bare cobalt(0001), reaction MoCl5 → MoCl4* + Cl*, 0.84 nm² supercell, gas pressure 10 Pa by transition-state theory on optB88-vdW//r2SCAN+rVV10 (remark: r2SCAN+rVV10 missed its lab check on sticking probabilities; an upper limit; its electronic state is in doubt; no saddle was found; the adsorbed molecule has a nearly broken bond) → log10(net TOF / s⁻¹) at 150 °C, without competing reactions 4.2, log10(net TOF / s⁻¹) at 250 °C, without competing reactions 4.1, log10(net TOF / s⁻¹) at 350 °C, without competing reactions 4.1, log10(net TOF / s⁻¹) at 450 °C, without competing reactions 4.1
triclinic ZrHfO4 (space group P-1), tantalum on the hafnium site, alloy with ordered site occupancies by r2SCAN with HSE06 band edges (remark: this method missed its lab check) → most positive thermodynamically stable charge state 1 e, lowest stable charge state q -1 e
O-terminated TiN(111) (1 ML of O on the sites of the next N layer, with H on one third of the O atoms), O atom (in O2; bonded to O, and to Ti of the surface; one of 2 alike) of reacted O3 (split into O (on Ti) and O2 (on Ti)), areal coverage of 1.08 per square nanometer by r2SCAN ΔSCF on r2SCAN+rVV10 geometries (remark: its lab check passed, but had no case like this; an idealized termination; other products may be lower) → oxygen 1s electron binding energy below the Fermi level after calibration against a single experimental peak 531.48 eV
a-InGaZnO (In:Ga:Zn = 2:1:1), O atom (bonded to 1 In, 1 Ga and 1 Zn at 1.94 to 2.06 Å), defect-free quenched configuration #1 by HSE06 on r2SCAN geometries (remark: such values missed their lab check; a learned potential made the glass) → electric quadrupole coupling constant C_Q of the O-17 nucleus 4.78 MHz
Al2O3, recoiling Al atom, corundum, CN = 6 (O), 190 atoms, 0 K, one run with E_PKA = 39.1 eV, direction [0.57 0.43 -1 -0.31], 3° off a PKA-to-ligand vector, impact parameter b = 0.1 Å to O 1.9 Å ahead by r2SCAN molecular dynamics → kinetic energy of the primary knock-on atom at 36.37 fs 1.04 eV, kinetic energy of the primary knock-on atom at 53.55 fs 0.10 eV, kinetic energy of the primary knock-on atom at 81.15 fs 0.58 eV, kinetic energy of the primary knock-on atom at 122.17 fs 0.20 eV, kinetic energy of the primary knock-on atom at 181.43 fs 0.26 eV
amorphous SiO2 surface with an OH density of 4.1 nm⁻², full inhibitor layer of 1,2,4-triazole (bound by triazole + OH* → C2H2N3* + H2O), lateral cell area 1.45 nm², 3.4 molecules per square nanometre by r2SCAN+rVV10 (remark: one patch of a glass that a learned potential made; the full layer is unfavourable at 200 °C and 100 Pa; the slab has a lower form; this layer may not form) → mean nitrogen-silicon bond length to the surface 1.75 Å, average total Bader charge of the largest chemisorbed fragment of a molecule -0.81 e, change in cell dipole moment relative to the uninhibited surface, positive with the positive end outward -0.50 e Å
single Sn atom adsorbed on graphene by r2SCAN+rVV10 → shortest adatom–C bond length at the global-minimum site 2.78 Å, adsorption height at the most stable site, measured from the clean surface's topmost atom 2.84 Å, Bader charge in the most favourable adsorption site 0.12 e, Hirshfeld spin moment (absolute value) of the adsorbed atom at its global-minimum adsorption site 1.62 μ_B
4H-SiC (space group P63mc), nickel on the carbon site, 2a site, 4-fold coordinated by Si, average neighbour distance 1.89 Å, with elemental reservoirs by r2SCAN with HSE06 band edges (remark: not checked against measurements) → E_form (EF at midgap) 4.73 eV, favored charge state for the Fermi level at the gap center 1 e
monoclinic HfO2 (space group P21/c), rhodium interstitial, total magnetic moment 1 μB for q = +4 and 0 μB for q = +3 by DD-r2SCAN + one-dimensional multiphonon theory with HSE06 coupling (remark: an unsure charge correction; the host also self-traps holes; the repulsion is overstated; such values missed their lab check badly, and real capture can be far faster) → σp (direct multiphonon, 300 K, q = +3) 6e-22 cm²
V–Pb pair (neutral atoms, isolated), zero of energy at infinitely separated atoms, lowest electronic state obtained by scalar-relativistic CCSD(T) (remark: not checked against measurements; lacks spin-orbit coupling, which matters here) → V(r = 1 Å) 190.8 eV, V(r = 1.1 Å) 127.6 eV, V(r = 1.2 Å) 86.12 eV, V(r = 1.3 Å) 57.53 eV, V(r = 1.4 Å) 38.12 eV, V(r = 1.5 Å) 25.19 eV
B2 AuMg by PBEsol (remark: not checked against measurements) → ρ₀λ product (constant mean free path approximation) 8.69 ×10⁻¹⁶ Ω m²
amorphous SiOCN with 11% H (modelled as Si40O40N18C10H14), one NH3 molecule, at one cell's lowest site, centred 2.4 Å from the nearest atom of the undisturbed glass, closest contact H to O 2.04 Å by rev-vdW-DF2 on r2SCAN+rVV10 geometries (remark: not checked against measurements; the glass is a bond-switching model) → solution energy E_sol (gas-phase reference, negative = bound) -0.77 eV
bare tungsten(110), reaction MoOF4 → MoOF3* + F* at a full inhibitor layer of acetic acid (bound by AcOH → C2H3O2* + ½ H2; 7.4 per nm²), supercell area of 1.48 nm² by optB88-vdW//r2SCAN+rVV10 (remark: not checked against measurements; the inhibitors move aside, over an unknown barrier) → reaction energy from the separated reactants to the adsorbed products -0.65 eV
the reaction CHNC(CH3)NC* + O* → CNC(CH3)NC* + OH* on Rh(111) by harmonic transition-state theory on optB88-vdW//rev-vdW-DF2 (remark: the same calculation in rev-vdW-DF2 missed its lab check on barriers) → lg(kf/s⁻¹) at 200 °C, site-normalised, unit coverages -1.5, lg(kf/s⁻¹) at 300 °C, site-normalised, unit coverages 1.2, lg(kf/s⁻¹) at 400 °C, site-normalised, unit coverages 3.1, log₁₀(k_−1/s⁻¹), reverse step, per site with θ = 1 for each reacting adsorbate, T = 300 °C -0.4
gas-phase reaction RuF3 + SiH4 → RuHF2 + SiH3F by r2SCAN-D4//PBE0-D3(BJ) (remark: not checked against measurements; the reactants first form a complex; oxidative addition wasn't searched) → Δ‡H (one step, 298 K, from separated reactants) -40.1 kJ mol⁻¹
orthorhombic Pd5La3Si (space group Imma), relaxed using the r2SCAN functional, a the shortest axis and b the longest by r2SCAN+SOC + Boltzmann transport with a constant mean free path (remark: not checked against measurements) → relative resistivity change in a transverse magnetic field (orbital effect, averaged over three axes, B times mean free path of 100 T nm) 3.3 %, relative resistivity change in a transverse magnetic field (orbital effect, averaged over three axes, B times mean free path of 1000 T nm) 80 %, orbital magnetoresistance with field parallel to current (average of three axes, B times mean free path = 100 T nm) 1.5 %, orbital magnetoresistance with field parallel to current (average of three axes, B times mean free path = 1000 T nm) 31 %
beta-Ga2O3 (space group C2/m), pair made of aluminum on the gallium site and an oxygen interstitial, charge -1, spin 1/2, on the Ga site with 6 O at a mean 2.00 Å, about C1 symmetry, nucleus: O with 1 Al at 1.81 Å and 2 Ga at 1.88 to 1.93 Å, 2.12 Å from the atom with the most spin by r2SCAN on HSE06 geometries (remark: this charge is never the stable one; in a test radical the isotropic part was over 25% off the all-electron value) → ¹⁷O isotropic hyperfine coupling constant -62.9 MHz, uniaxial hyperfine constant b of the oxygen-17 nucleus (A∥ = a + 2b) -33.2 MHz
LuNi2Si2 (space group I4/mmm) by r2SCAN+SOC (remark: not checked against measurements) → ρ₀λ product along a (constant mean free path approximation) 11.5 ×10⁻¹⁶ Ω m², ρλ along the c axis at constant λ 7.44 ×10⁻¹⁶ Ω m², product of bulk resistivity and electron mean free path, averaged over current directions, with constant mean free path 9.75 ×10⁻¹⁶ Ω m²
Pca2_1 HfO2:(La,Ti) with 12.5% La and 6.25% Ti on the cation sublattice and 3.12% charge-compensating V_O on the O sublattice, σ = 0, Hf26La4Ti2O62 SQS (one configuration), monodomain, direction 1 = longest axis, direction 3 = +P defined from the fluorite structure by r2SCAN (remark: not checked against measurements; the polar phase is strongly distorted; functionals disagree widely) → piezoelectric tensor component e33 -0.99 C/m2
the reaction MoOBr3* → MoOBr2* + Br* on Mo/N-terminated β-Mo2N(001) by rev-vdW-DF2 (remark: this method missed its lab check) → activation barrier relative to the adsorbed reactant 0.22 eV
gaseous WO2F2, name: difluorodioxotungsten by ωB97M-V//ωB97X-D3(BJ) (remark: not checked against measurements) → IE_v 12.23 eV, ionization energy (adiabatic) 11.90 eV, VEA 0.69 eV, electron affinity (adiabatic) 1.80 eV, anion VDE 2.87 eV
rhombohedral GaInZnO4 (space group R3m), niobium on the zinc site, ordered structure, +3 charge state, defect concentration 1×10²⁰ cm⁻³, electron-phonon scattering neglected by r2SCAN + T-matrix and Boltzmann transport (remark: this method missed its lab check on dopants that give free carriers; the defect's scattering is probably a little low; the real, disordered material conducts heat much less well) → mean phonon-defect scattering rate τ⁻¹ at 0.5 THz from the force-constant perturbation VK alone 0.10 ns⁻¹, mean phonon-defect scattering rate τ⁻¹ at 1 THz from the force-constant perturbation VK alone 2.0 ns⁻¹, mean phonon-defect scattering rate τ⁻¹ at 1.5 THz from the force-constant perturbation VK alone 20 ns⁻¹, mean phonon-defect scattering rate τ⁻¹ at 2 THz from the force-constant perturbation VK alone 160 ns⁻¹, mean phonon-defect scattering rate τ⁻¹ at 3 THz from the force-constant perturbation VK alone 71 ns⁻¹, mean phonon-defect scattering rate τ⁻¹ at 4 THz from the force-constant perturbation VK alone 90 ns⁻¹
gaseous SiH3I, name: iodosilane by r2SCAN-D4//ωB97X-D3(BJ) (remark: this method's mean absolute error is over its lab check's limit) → IE_v 9.68 eV
Cl on O's site in amorphous In-Ga-Zn oxide (In:Ga:Zn = 2:2:1), at an O site originally bonded to Zn at 1.91 Å, In at 2.14 Å, In at 2.18 Å, In at 2.25 Å, Fermi level at the conduction band minimum, against ½Cl2 and ½O2 by HSE06 (relaxed in HSE06) (remark: a learned potential made the glass; not checked against measurements; one site in one model) → energy of formation for charge state +1 2.11 eV, energy of formation for charge state -1 3.51 eV